Computed values

Calculations on the etch step (*Ge)2(*GeH)GeCl + Cl(g) → (*Ge)2GeCl2 + *GeH• (Cl• breaking the Ge-Ge dimer bond) on germanium (100)-(2×1) with a single hydrogen on each dimer atom (1.28 nm² supercell) with r2SCAN+rVV10 (remark: without the halogen atom's spin-orbit coupling) yield a ZPE correction to the reaction energy (separated reactants → product) of 0.01 eV.

With r2SCAN+rVV10, we obtain for the reaction I* + H* → HI(g) (recombinative desorption) at the two atoms of one dimer (Si-I and Si-H) on otherwise chlorine-covered, 2×1-reconstructed (001) surface of silicon (cell area 2.36 nm²) a zero-point correction to ΔE_rxn to the separated products of -0.10 eV.